{"formula": "freestanding (001)-oriented monoclinic HfO2 (P21/c) thin film with a thickness of 6 cation layers", "case": "4 H2O adsorbed on each surface per 26 Å² cell", "xc": "PBEsol on r²SCAN+rVV10 geometries", "remark": "not checked against measurements; some molecules are loosely bound and turn easily; sensitive to the arrangement of H", "size of the vacuum-level shift from one face to the other [eV]": 0.01}
{"formula": "a free-standing (111) film of 5 cation layers cut from cubic (Fm-3m) ZrO2", "case": "with 4 H2O taken up on each face per 45 Å² cell", "xc": "LDA on r²SCAN+rVV10 geometries", "remark": "not checked against measurements; the film left that phase as it relaxed, and what it became depends on the search; sensitive to the arrangement of H", "size of the vacuum-level shift from one face to the other [eV]": 0.00}
{"formula": "a free-standing (001) film of 6 cation layers cut from anatase (I41/amd) TiO2", "case": "2×2 cell, with 8 H2O taken up on each face per 57 Å² cell", "xc": "PBEsol on r²SCAN+rVV10 geometries", "remark": "not checked against measurements; some molecules are loosely bound and turn easily; sensitive to the arrangement of H", "size of the vacuum-level shift from one face to the other [eV]": 0.00}
{"formula": "freestanding Hf0.5Zr0.5O2 membrane with (101) faces and 5 cation layers, derived from the tetragonal P42/nmc polymorph", "case": "cations ordered in alternating Hf and Zr planes, 2 H2O added to each face of the 45 Å² surface cell, Miller indices for a 3.6 × 3.6 × 5.2 Å cell", "xc": "PBEsol on r²SCAN+rVV10 geometries", "remark": "not checked against measurements; it may have no barrier to the lower form; sensitive to the arrangement of H; only metastable", "size of the vacuum-level shift from one face to the other [eV]": 0.42}